First-principles data

1. K2SbNbO6 (Pmm2): PBEsol wavenumber of the lowest-lying optical phonon at the Brillouin zone centre (negative if imaginary) -103.5 cm⁻¹
2. Al2Ga2AsSb3 (Pm): MACE-MPA-0 (machine-learned potential) wavenumber of the lowest-lying optical phonon at the Brillouin zone centre (negative if imaginary) 49.71 cm⁻¹
3. NaPF6 (R-3), with the lattice vectors of NaAsF6: PBEsol wavenumber of the lowest-lying optical phonon at the Brillouin zone centre (negative if imaginary) 49.30 cm⁻¹, average high-frequency dielectric constant 1.720, orientationally averaged refractive index in the long-wavelength limit 1.312, n_e − n_o 0.000
4. Se (P3121), (0001) in-plane biaxial strain of +3%, no out-of-plane cell relaxation: PBE+D3(BJ) wavenumber of the lowest-lying optical phonon at the Brillouin zone centre (negative if imaginary) 113.5 cm⁻¹